Q: What does r²SCAN+rVV10 give for MoO2Cl2 adsorbed on a full inhibitor layer of acetylacetone (enol) (bound by Hacac → C5H7O2* + ½ H2; 3.3 per nm²) on clean molybdenum (110) surface (1.54 nm² surface unit cell) (remark: not checked against measurements; the adsorbed precursor is ionized, so this holds only at about one per cell)?
A: The E_ads of the molecule (negative = bound) is -0.79 eV.

Task: estimate the rev-vdW-DF2//r²SCAN+rVV10 result for the reaction La* + F* + Hacnac(g) → La(acnac)* + HF(g) (acnac = 4-iminopent-2-en-2-olate) at a top La atom (originally bonded to 9 F) on (0001) surface of LaF₃ (surface unit cell of 1.33 nm²) (remark: not checked against measurements).
Answer: reaction energy of the ligand uptake step 0.34 eV

Q: What does r²SCAN molecular dynamics give for one impact of a neutral 15 eV He atom on clean (100) surface of tungsten (incident along the normal, on a line that passes 0.42 Å from W at the top and 1.76 Å from W 1.5 Å below the top, slab at 0 K) (remark: not checked against measurements; one trajectory, not a mean)?
A: The number of slab bonds that remain broken is 0.00.

Task: estimate the r²SCAN + Boltzmann transport with electron-phonon scattering result for Heusler Cu₂HfAl (remark: this method missed its lab check).
Answer: ρph(295 K) 12.9 μΩ·cm and electron mean free path λ at 295 K, from the ρλ product and the phonon-limited resistivity 9.19 nm

Task: estimate the ωB97M-V/SMD//B3LYP-D4 result for the second reaction intermediate (IM2) in the aqueous-phase Si–Ge scission of the SiGe model cluster SiH(GeH₃)₂-GeH₃ by HF (3 further explicit waters, etchant at 1 mol/L, associative path; at this point: with the bond broken and a new group on the center).
Answer: Wiberg bond index (WBI) for the Si-Ge bond to the departing group 0.06, net atomic charge of the silicon centre from intrinsic atomic orbitals 0.76 e, leaving Ge atom charge (IAO) -0.25 e and Wiberg bond index of the newly formed Si–F bond 0.55

Q: What does r²SCAN+rVV10 give for the etch reaction HfF4(s) + CH3OH(g) → HfF3(OCH3)(g) + HF(g) of periodic bulk crystal of HfF₄ in C2/c?
A: The overall energy of reaction per atom etched is 3.09 eV.

Task: estimate the rev-vdW-DF2 result for the reaction PF2* → PF* + F* on Ni/Si-terminated NiSi(111) (remark: this method missed its lab check; the surface itself rearranges).
Answer: energy barrier for the surface reaction from the adsorbed initial state 0.41 eV

Q: What does optB88-vdW//r²SCAN+rVV10 give for an inhibitor layer of HCOOH (bound by HCOOH → CHO2* + ½ H2) on clean TiN(100) (1.78 nm² surface unit cell) (remark: r2SCAN+rVV10 missed its lab check on layers' densities and losses; its electronic state is in doubt)?
A: The differential reaction energy per molecule between coverages of 3.9 and 4.5 nm⁻² is -2.37 eV, the differential reaction energy per molecule between coverages of 4.5 and 5 nm⁻² is -2.36 eV, the differential reaction energy per molecule between coverages of 5 and 5.6 nm⁻² is -2.25 eV and the differential reaction energy per molecule between coverages of 5.6 and 6.2 nm⁻² is -0.18 eV.

Task: estimate the r²SCAN+rVV10 result for one Nb atom on free-standing monolayer 1H-MoS2 with a 21.8° tilt boundary of pentagons and heptagons, with Mo-Mo bonds (where it lands).
Answer: Bader charge on the Nb atom 1.13 e, site-projected moment of Nb (Hirshfeld scheme) 0.00 Bohr magnetons, total spin moment M_tot 1 Bohr magnetons, shortest Nb–S interatomic distance 2.38 Å and shortest Nb–Mo interatomic distance 2.49 Å

Task: estimate the r²SCAN-D4//ωB97X-D3(BJ) result for the gas-phase dissociation TeHEt → TeH + C2H5 (remark: not checked against measurements).
Answer: 0 K bond dissociation energy 1.93 eV

Task: estimate the rev-vdW-DF2//r²SCAN+rVV10 result for a rearranged form of amorphous SiO2 with F, after adsorbing 0.7 HF per nm² (1.45 nm² cell) (remark: a rebuilt layer, which a real surface needn't reach; one patch of a glass that a learned potential made).
Answer: ΔV_vac relative to the unmodified surface, referenced to the bulk-like potential in the slab interior -0.23 eV

Q: What does optB88-vdW//rev-vdW-DF2 give for the formation of SiCl* and H* from adsorbed SiHCl on (010)-oriented ScSi with Sc/Si surface termination (Miller indices for c < a < b) (remark: not checked against measurements; a bond is so stretched that an adsorbate may be little more than its pieces)?
A: The reaction energy relative to isolated adsorbed species, without coadsorbate interactions is -0.81 eV.

Task: estimate the r²SCAN+rVV10 on rev-vdW-DF2 geometries result for an ordered monolayer of the alcohol C10H5F17O (R-OH → RO* + H*, R = 1H,1H,2H,2H-perfluorodecyl, H* on a surface anion) on clean Cu₂O(111) surface (remark: not checked against measurements; a non-stoichiometric surface may be more stable; a small difference, which magnifies errors; at one density or more, protons moved, so the layer isn't quite the equation's product; at one density or more, includes a rearrangement of the surface).
Answer: grafting energy per additional molecule between grafting densities of 2.15 and 3.23 nm⁻² (negative = favourable) -2.5 eV

Q: What does HSE give for Zr-site Re in monoclinic zirconium dioxide (net magnetization 3 μB (q = 0), 2 μB (q = -1)) (remark: such barriers missed their lab check, and real ones can be far lower)?
A: The classical barrier to electron trapping by the defect in charge state 0, from configuration-coordinate curves is 0.00 eV and the Eb (Marcus), electron capture, q = 0 is 0.00 eV.

Task: estimate the PBEsol + SOC + Landauer transport result for the Σ99 (7 7 10)[1-10] symmetric tilt grain boundary in bcc Ta (remark: the same calculation in r2SCAN missed its lab check; may depend on the cell's size).
Answer: resistance–area product (RA) 0.629 fΩ m², mean reflection coefficient for electrons 52.5 % and G/A (Landauer) 0.8346 ×10¹⁵ S/m²

Task: estimate the ωB97M-V/SMD//B3LYP-D4 result for the second intermediate in the aqueous cleavage of the Si-H bond of Si(GeH3)F2-H (a cluster model of SiGe) by F⁻ (3 further explicit waters, etchant at 1 mol/L, associative path; at this point: adduct).
Answer: Wiberg bond index (WBI) for the Si-H bond to the departing group 0.86, net atomic charge of the silicon centre from intrinsic atomic orbitals 1.35 e, leaving H atom charge (IAO) -0.22 e and Wiberg bond index of the newly formed Si–O bond 0.43